Computed values

BaAl2Te4 in I422 by DFT-PBEsol -> lowest optical-branch frequency at the BZ center (negative for an imaginary mode) 25.43 cm-1
GaAlAs2 in P3m1 by mBJ -> calculated Eg^dir 1.571 eV
Ru3Si3VZr2 in Amm2, +5.4% [100]/[010] shear strain by RPBE -> calculated bandgap energy 0.00 eV
Cu2InGaO4 in P-3m1 by DFT (LDA) (remark: without LO-TO splitting) -> top zone-centre optical mode 744 cm-1